{"formula": "orthorhombic CaO3 (calcium oxide)", "sg": "Aea2, No. 41", "xc": "r2SCAN+U+rVV10", "average volume per atom [Å³ per atom]": 12}
{"formula": "crednerite CuMnO2", "xc": "r2SCAN+U", "Λ_50 (r2SCAN+U phonon BTE, 300 K) [nm]": 64.7, "Γ_4ph/Γ_total of heat-carrying phonons at 300 K (r2SCAN+U, BTE) [%]": 14.5, "r2SCAN+U isotope effect P = κ_pure/κ_nat − 1 on the lattice thermal conductivity at 300 K [%]": 0.86}
{"formula": "In2AlN3", "sg": "Cmc21", "xc": "BSE on r2SCAN", "N K-edge linear dichroism [Mb]": 1.00, "Bethe-Salpeter exciton binding energy E_b of the first N 1s absorption peak [eV]": -2.8}
{"formula": "rhombohedral Pd20Te7 (palladium telluride)", "sg": "R-3, No. 148", "case": "(11-20) surface", "xc": "DFT-r2SCAN", "WF [eV]": 4.6}